Calculated properties

We ran rev-vdW-DF2 on surface-bound CO on the (321) facet of molybdenum (1.11 nm² cell) and found that its WF at 16.2 per nm² is 6.49 eV and its average net Bader charge on each adsorbate at 16.2 nm^-2 is -0.53 e.

We ran scalar-relativistic r2SCAN on an isolated Ti⁰–Ta⁰ atom pair (lowest electronic state found, spin-unrestricted) and found that its expectation value of the total spin-squared operator S² at r = 0.7 Å is 0.75, its expectation value of the total spin-squared operator S² at r = 0.8 Å is 0.76, its expectation value of the total spin-squared operator S² at r = 0.9 Å is 0.75, its expectation value of the total spin-squared operator S² at r = 1 Å is 0.75, its expectation value of the total spin-squared operator S² at r = 1.1 Å is 0.76 and its expectation value of the total spin-squared operator S² at r = 1.2 Å is 0.75.

We ran a collision-limit estimate on ωB97M(2)//PBE0-D3(BJ) on the gas-phase reaction SiF3(OEt) → SiF3 + OEt (remark: not checked against measurements) and found that its log10 of an upper bound on the high-pressure rate constant in s⁻¹ at 200 °C is -38.2, its log10 of an upper bound on the high-pressure rate constant in s⁻¹ at 300 °C is -28.1 and its log10 of an upper bound on the high-pressure rate constant in s⁻¹ at 400 °C is -21.0.

We ran RPBE on PBEsol geometries on Cu solute substituting for Ta at the screw dislocation with Burgers vector 1/2⟨111⟩ in Ta in Im-3m, no. 229 (Burgers vector 1/2⟨111⟩, line along ⟨111⟩, one defect per 8.5 Å of line) (remark: the same calculation in r2SCAN missed its lab check) and found that its binding energy to the dislocation (positive = attractive) is 0.25 eV.

We ran CCSD(T)//PBE0-D3(BJ) on the gas-phase reaction [In(NEtMe)]2 → 2 In(NEtMe) (remark: not checked against measurements) and found that its enthalpy change of dissociation at 298 K is 121.2 kJ/mol.

When Co(CH3NC(CH3)NCH2) adsorbed on Co/Si-terminated CoSi(100) precovered with 6.8 SiCl per nm² (1.17 nm² cell) is calculated with RPBE//rev-vdW-DF2 (remark: the same calculation in rev-vdW-DF2 missed its lab check on clean surfaces; the layer has a lower arrangement that the search missed), the formation energy relative to Co(s), CH4(g), NH3(g) and H2(g) is 6.94 eV.

When an N atom (in C2H7AlN; bonded to 2 H and Al; accepting an H bond from O) of the adsorbed product of the step O-AlEt2* + NH3 → O-AlEt(NH2)* + C2H6 (earlier: AlEt3 monomer binds at O-H and loses Et as C2H6) on α-cristobalite SiO2(101) with 4.9 single silanols per nm² (coverage 0.61 per nm²) is calculated with r2SCAN ΔSCF on r2SCAN+rVV10 geometries (remark: not checked against measurements; the product may have lower forms), the N 1s chemical shift referenced to the nitrogen atom bonded to 3 H in the free NH3 molecule is -1.63 eV, the initial-state N 1s chemical shift referenced to N bonded to 3 H atoms in the free NH3 molecule is 0.13 eV and the final-state effect on the N 1s core-electron binding energy shift from N bonded to 3 H in gaseous NH3 is -1.76 eV.

We ran optB88-vdW//PBE0-D3(BJ) on the gas-phase reaction cyclo[CH2CHCHCH2CHCHCHCH] → cyclo[CHCHCHCHCHCHCHCH] + H2 (remark: the same calculation in ωB97M-V missed its lab check on main-group barriers) and found that its activation enthalpy of an individual reaction step at 298 K is 247.5 kJ/mol.

When the ZrHF2⁻ + F dissociation channel of isolated ZrHF3⁻ is calculated with ωB97M-V//ωB97X-D3(BJ) (remark: not checked against measurements), the 0 K dissociation energy is 6.55 eV.

We ran transition-state theory on rev-vdW-DF2//r2SCAN+rVV10 (no better than guessing on published processes) on the initial uptake of dichlorobis(cyclopentadienyl)hafnium with no inhibitor on bare Cu(111) versus methylated amorphous SiO2 (a model of SiOCH), with 2.8 Si-CH3 and 1.4 OH per nm² (precursor at 10 Pa) (remark: this method missed its lab check on sticking probabilities; first steps on ideal surfaces, not a film's selectivity; one patch of a glass that a learned potential made; the limits are for a further step that takes 1 s or no time; the slab may have a lower form; this approach missed its lab check on selectivity; uptake on Cu(111) may be too high) and found that its lower limit of log10 of the uptake-rate ratio Cu(111)/SiOCH at 150 °C is -5.0, its lower limit of log10 of the uptake-rate ratio Cu(111)/SiOCH at 250 °C is -5.2, its lower limit of log10 of the uptake-rate ratio Cu(111)/SiOCH at 350 °C is -4.1, its upper bound of log_10(r_Cu(111)/r_SiOCH), r = uptake rate, at 150 °C is 1.9, its upper bound of log_10(r_Cu(111)/r_SiOCH), r = uptake rate, at 250 °C is 1.9 and its upper bound of log_10(r_Cu(111)/r_SiOCH), r = uptake rate, at 350 °C is 1.8.

When N occupying the oxygen site in a-Ga2O3 (at an O site originally bonded to Ga at 1.81 Å, Ga at 1.89 Å, Ga at 1.90 Å) is calculated with HSE06 (remark: a learned potential made the glass; not checked against measurements, and a related check on crystals missed; one site in one model), the energy of reaction of ½N2 with the oxygen vacancy of charge 0 to give a filled site of charge -1 (Fermi level at the bottom of the conduction band, negative if energetically favourable) is -0.27 eV and the energy of reaction of ½N2 with the oxygen vacancy of charge +2 to give a filled site of charge -1 (Fermi level at the bottom of the conduction band, negative if energetically favourable) is -3.32 eV.

When gaseous BH2(NH3) (name: amminedihydridoboron) is calculated with ωB97X-D3(BJ), the B–H distance (center to ligand) is 1.201 Å, the d(B–N) is 1.625 Å, the θ_H-B-H is 124 deg and the H–B–N angle is 110 deg.

When antipolar orthorhombic (Pbca) ZrO2 doped with 3.12 cat.% Mg, charge-compensated by oxygen vacancies on 1.56% of the O sites (clamped to the polar phase's (111) plane at +2% biaxial strain, in its own lowest orientation, one quasi-random Zr31MgO63 cell) is calculated with r2SCAN+rVV10 (remark: not checked against measurements), the smallest pseudocubic lattice constant is 5.087 Å, the pseudocubic lattice parameter bpc, with apc ≤ bpc ≤ cpc is 5.128 Å and the largest pseudocubic lattice parameter is 5.307 Å.

We ran transition-state theory on RPBE//r2SCAN+rVV10 on the reaction Ge (second layer) + Si (top layer) → Ge (top layer) + Si (second layer) (direct exchange between the top two layers; the two bonded atoms swap places directly, with no adatom or vacancy to help) on Cl-covered Si(001)-2×1, strained by +3.0% in its plane (2.51 nm² cell) (remark: not checked against measurements) and found that its log10 k (k in s⁻¹) at 400 °C is -10.9, its log10 k (k in s⁻¹) at 600 °C is -5.3, its log10 k (k in s⁻¹) at 800 °C is -1.8 and its log10 k (k in s⁻¹) at 1000 °C is 0.6.

When Cr at an interstitial site (Cr(i)) in lead zirconium titanium oxide Pb2ZrTiO6 in R3m, no. 160 is calculated with r2SCAN with HSE06 band edges (remark: a lower state may be missing; less sure for a partly filled d or f shell; an unsure finite-size correction; the host's gap is unsure), the transition level ε(+6/+5) measured from the VBM is 0.32 eV and the transition level ε(+6/+5) measured down from the CBM is 3.56 eV.

We ran r2SCAN+rVV10 on (1-ethyl-1,4-cyclohexadiene)(ethylbenzene)ruthenium adsorbed on TiN (100), bare (1.16 nm² cell) (remark: a lower, reacted state exists; crowded by its periodic images) and found that its adsorption-induced dipole moment per cell, positive if its positive end points away from the surface is 0.21 e Å, its ΔΦ_ads is -0.35 eV, its ZPE correction to E_ads is -0.02 eV and its harmonic-limit adsorption entropy at 250 °C, 1 bar is -197 J/(mol K).

When interstitial O in beta-Si3N4 in P63/m (charge -1, spin 1/2, about Cs symmetry, nucleus: N with 3 Si at 1.72 to 1.79 Å, 2.18 Å from the atom with the most spin) is calculated with r2SCAN on HSE06 geometries (remark: this charge is never the stable one), the ¹⁴N nuclear quadrupole coupling constant is -1.28 MHz and the N↑ − N↓ in the atom's Voronoi cell is 0.197 electrons.

When a vacancy on the As sublattice of c-BAs (charge +1, no free-carrier scattering, 1e20 defects/cm³) is calculated with r2SCAN + T-matrix and Boltzmann transport (remark: this method missed its lab check on dopants that give free carriers; a lower structure may have been missed; this charge state may not be the stable one), the lattice thermal conductivity κL at 200 K is 133 W/mK, the lattice thermal conductivity κL at 400 K is 81.6 W/mK and the lattice thermal conductivity κL at 600 K is 65.0 W/mK.

We ran r2SCAN ΔSCF on a Zn atom (with a share of the trapped electrons; neighbours O at 1.95 and 2.18 Å; H at 1.97 Å; nearest metal In at 2.61 Å; 1.47 Å from the defect) at an O vacancy holding one H (charge -1; as H on metal; the missing O was bonded to 1 In, 1 Ga and 1 Zn; nearest metals Zn at 1.5 Å, Ga at 1.9 Å, In at 2.2 Å, Zn at 2.7 Å and In at 3.1 Å) in low-density amorphous InGaZnO4 (5.24 g/cm³) (remark: not checked against measurements; a learned potential made the glass; metals trap two of the electrons, and in HSE06 such forms are almost never as stable as charge +1; without the cell's charged background, about 0.2 eV higher per unit of positive charge) and found that its ΔEB(Zn 2p) with respect to the pristine-film Zn average is 0.62 eV.

When the hafnium telluride Hf3Te2 in I4/mmm, no. 139 (r2SCAN structure) is calculated with PBEsol + Boltzmann transport with a constant mean free path (remark: not checked against measurements; without dispersion, so weakly bound layers or chains may lie too far apart), the orbital contribution to the transverse MR ratio (3-axis avg., B·λ = 100 T·nm) is 1.1 %, the orbital contribution to the transverse MR ratio (3-axis avg., B·λ = 1000 T·nm) is 42 %, the orbital Δρ∥/ρ0 averaged over three axes at Bℓ = 100 T·nm is 0.33 % and the orbital Δρ∥/ρ0 averaged over three axes at Bℓ = 1000 T·nm is 13 %.

When the reaction GeH4(g) + Cl* → GeH3* + HCl(g) (exchange with a surface group; the two bonds swap partners) at a surface Si atom that is rebonded to a step on Cl-terminated Si(001)-(2×1) with rebonded SB steps (4.73 nm² cell) is calculated with ωB97M-V//r2SCAN+rVV10 with a CCSD(T) cluster correction (remark: not checked against measurements), the Ea from the adsorbed state is 1.97 eV, the ΔETS with reactants at infinite separation as reference is 1.66 eV, the Eb,rev referenced to the adsorbed products is 1.34 eV and the ΔE‡_overall, largest rise from any state to a subsequent one, desorption step included is 1.97 eV.

When free-standing SnO2(100) (α-PbO2-type parent phase, Pbcn, No. 60, thickness of 8 cation layers) (indexed on a 4.7 × 5.7 × 5.2 Å cell, bare) is calculated with r2SCAN+rVV10 (remark: not checked against measurements), the eff. coordination no., cation layer 1 from the surface, avg. of both faces is 4.9, the eff. coordination no., cation layer 2 from the surface, avg. of both faces is 5.9, the eff. coordination no., cation layer 3 from the surface, avg. of both faces is 6.0 and the eff. coordination no., cation layer 4 from the surface, avg. of both faces is 6.0.

When an adlayer of atomic F on Al-terminated Al3Ti(110) (1.4 nm² cell) is calculated with rev-vdW-DF2 (remark: not checked against measurements; the surface itself rearranges; may be far too high, as forms that rebuild the surface were set aside), the average formation energy per adsorbed species at 15.0 per square nanometre, relative to F2 in the gas phase is -4.43 eV and the average formation energy per adsorbed species at 18.6 per square nanometre, relative to F2 in the gas phase is -4.39 eV.

We ran r2SCAN on MoAl12 in Im-3 (r2SCAN structure) and found that its ρ₀λ product (constant mean free path approximation) is 21.8 ×10⁻¹⁶ Ω m².

We ran scalar-relativistic r2SCAN on an isolated Cd⁰–Ba⁰ atom pair (lowest electronic state found, spin-unrestricted) and found that its net number of unpaired spins at a separation of 2.6 Å is 2, its net number of unpaired spins at a separation of 2.8 Å is 2, its net number of unpaired spins at a separation of 3 Å is 2 and its net number of unpaired spins at a separation of 3.25 Å is 2.

We ran rev-vdW-DF2 on r2SCAN+rVV10 geometries on K adatom on free-standing 1H-MoS2 monolayer with a θ = 21.8° 5-7 tilt GB featuring S-S bonds (remark: not checked against measurements; assumes that the spin changes freely) and found that its out-of-plane migration barrier through the layer from the landing site is 6.53 eV.

When the Sc-H pair (Sc(Ga)–H(i)) in wurtzite GaN (charge +1, Cs symmetry) is calculated with PBEsol at r2SCAN's lattice, the H–N bond length at the defect is 1.041 Å and the H···N distance from the defect H atom to the nearest acceptor it points toward is 2.208 Å.

When SiH2 adsorbed on Si-terminated tetragonal WSi2(112) is calculated with r2SCAN+rVV10//rev-vdW-DF2 (remark: the same calculation in rev-vdW-DF2 missed its lab check), the E_f (vs. SiH4(g), H2(g)) is -0.78 eV.

When the reaction NiCp2* → Ni(Cp)* + (Cp)* on Ni/Si-terminated NiSi(111) precovered with 1.9 (Cp) per nm² (1.54 nm² cell) is calculated with r2SCAN+rVV10//rev-vdW-DF2 (remark: the same calculation in rev-vdW-DF2 missed its lab check on clean surfaces' barriers; DFT didn't follow the whole path), the forward barrier Ea,fwd, referenced to the adsorbed reactant is 1.08 eV.

When the vacancy-H pair (V(B)–H(i)) in cubic BN (charge -2, atom: N with 3 B at 1.47 to 1.48 Å, 1.7 Å from the defect) is calculated with r2SCAN, the ground-state q_Bader(N) is -2.20 e and the change in N Bader charge relative to the perfect crystal is -0.01 e.

When an O atom (bonded to 2 In and 2 Zn at 2.01 to 2.15 Å) in amorphous 3:1:1 indium-gallium-zinc oxide (defect-free, quenched sample 2) is calculated with HSE06 on r2SCAN geometries (remark: such values missed their lab check; a learned potential made the glass), the ¹⁷O quadrupole coupling constant (C_Q) is 2.60 MHz.

When a Hf atom (bonded to 6 O at 2.00 to 2.25 Å; bonded to the added O; 2.9 Å into the amorphous HfO2 from the electrode's outer plane) at interstitial O (2.0 Å into the amorphous HfO2 from the electrode's outer plane) in a stack of a-HfO2/a-SiO2 MIM structure (TiN(001) electrodes, added O dose of 1.7 × 10¹⁴ atoms/cm²) is calculated with r2SCAN ΔSCF (remark: atoms' shifts narrowly missed their lab check; one small model of the interface; includes a wider rearrangement of the stack; atoms move off their sites; without the defect, a final state screened by an electron from the metal, up to 1 eV under the poorly screened one; a final state screened by an electron from the metal, up to 1 eV under the poorly screened one; the frozen core made Hf's shifts 21% too large in test molecules), the ΔBE (Hf 4f, same atom, with defect minus without) is 0.12 eV.